Simulation summary

[r2SCAN+D3(BJ)-ATM] CaCuO2(001) surface in Cmcm, 7.7 Å thick film: ionization potential = 4.3 eV
[WC] KAt(001) surface in Fm-3m, 14.4 Å thick film: ionization potential = 5.5 eV
[r2SCAN] lapieite (CuNiSbS3), (010) surface, 7.4 Å thick film: ionization potential = 5.3 eV
[r2SCAN+D3(BJ)-ATM] BeCdSe2(110) surface in Pmc21, 13.5 Å thick film: ionization potential = 6.0 eV
[rev-vdW-DF2] PtTe2 in P63mc, sheet, 1L nanosheet: ionization potential = 4.7 eV
[rVV10] GaAlSeS in P-3m1, sheet, thickness of 4 layers: ionization potential = 6.0 eV
[r2SCAN+D3(BJ)+SOC] Ba3Sr(100) surface in C2/m, 6.1 Å thick film: ionization potential = 2.2 eV
[LDA] Rb4IrO4(100) surface in I4/m, 8.2 Å thick film (remark: not the ground state): ionization potential = 1.1 eV
[vdW-DF2] RbPtO6I(11-20) surface in P312, 7.8 Å thick film: ionization potential = 6.1 eV
[HSE12s] InGaTe3(010) surface in Cc, 6.4 Å thick film: ionization potential = 5.8 eV
[PBEsol] ScAgF4(010) surface in P21/c, 12.9 Å thick film: ionization potential = 6.5 eV
[r2SCAN+D3(BJ)] Po3Bi2 in R-3m, sheet, thickness of 2 layers: ionization potential = 4.8 eV
[LDA] LaO2(010) surface in C2/m, 6.1 Å thick film: ionization potential = 3.5 eV
[LDA] Tl2SeCl2Br4 in I4/m, (101) surface, 11.6 Å film: ionization potential = 6.7 eV
[HISS+SOC] CsLi2Sb in Pmmn, (100) surface, 9.5 Å film: ionization potential = 3.7 eV
[PBEsol+D3] In3Ga2P4Sb(11-20) surface in R3m, 4.1 Å thick film: ionization potential = 5.3 eV
[HSE06] SrMg2O3(010) surface in Immm, 6.2 Å thick film: ionization potential = 4.8 eV
[rev-vdW-DF2] Sn2PtS4Se2 in Cm, sheet, 1L nanosheet (remark: doubtful): ionization potential = 6.3 eV
[HSE06] SrLaAuSTe2(010) surface in Cmcm, 14.4 Å thick film: ionization potential = 4.0 eV
[SCAN+rVV10] PbO2(001) surface in Pnnm, 8.5 Å thick film: ionization potential = 6.9 eV
[HSE03] AgCd2GaSe4(010) surface in Cm, 10.4 Å thick film: ionization potential = 5.9 eV
[r2SCAN+rVV10] BaAu2SiSe4 in I222, (001) surface, 12.4 Å film: ionization potential = 5.4 eV
[PBEsol] Ga2NP(110) surface in Pmc21, 6.1 Å thick film: ionization potential = 5.6 eV
[r2SCAN] SnPt2Se6, sheet: ionization potential = 6.1 eV